Crystal	Case	Method	Remark	Result
H-covered Au(100) at a coverage of 11.9 H atoms/nm², starting from the clean surface	reaction 1/2 H2(g) → H(surface), surface area of 1.34 nm² per cell	rev-vdW-DF2//r²SCAN+rVV10	r2SCAN+rVV10 missed its lab check	mean reaction energy (from zero up to this coverage) 0.14 eV; mean reaction energy (from 8.9 per nm² up to this coverage) 0.23 eV
Ge(111) terminated with 1 ML H (one per top Ge atom) and carrying an extra 9.6 H/nm²	reaction 1/2 H2(g) → H(surface), surface area of 1.25 nm² per cell	r²SCAN+rVV10	this method missed its lab check on metals; a rebuilt layer, which a real surface needn't reach	mean reaction energy (from zero up to this coverage) 0.21 eV; mean reaction energy (from 6.4 per nm² up to this coverage) 0.19 eV
Si(111)-(2×2) with adatoms and rest atoms, originally bare, with an adsorbed HBr density of 3.9 nm⁻²	reaction HBr(g) → HBr(surface, split or whole), surface area of 1.53 nm² per cell	HSE06//r²SCAN+rVV10	r2SCAN+rVV10 missed its lab check on metals; a rebuilt layer, which a real surface needn't reach	mean reaction energy (from zero up to this coverage) -2.64 eV; mean reaction energy (from 2.0 per nm² up to this coverage) -2.32 eV
S-covered Rh(100) at a coverage of 10.5 S atoms/nm², starting from the clean surface	reaction H2S(g) → S(surface) + H2(g), surface area of 1.15 nm² per cell	r²SCAN+rVV10	this method missed its lab check; a rebuilt layer, which a real surface needn't reach; its electronic state is in doubt; r2SCAN+rVV10's magnetism here may be an artefact	mean reaction energy (from zero up to this coverage) -2.04 eV
4H-SiC(000-1) with a full H monolayer on the surface C atoms, after 1.0 nm⁻² of the H have been replaced by F	reaction H(surface) + 1/2 F2(g) → F(surface) + 1/2 H2(g), surface area of 0.98 nm² per cell	r²SCAN+rVV10	this method missed its lab check on metals; on the hexagonally stacked one of this polytype's two terraces	mean reaction energy (from zero up to this coverage) -1.43 eV
initially bare GaN(10-10), after replacing 2.0 N per nm² by 3 Br each	reaction N(surface) + 3 HBr(g) → 3 Br(surface) + NH3(g), surface area of 0.99 nm² per cell	HSE06//r²SCAN+rVV10	not checked against measurements	mean reaction energy (from zero up to this coverage) -3.95 eV; mean reaction energy (from 1.0 per nm² up to this coverage) -3.64 eV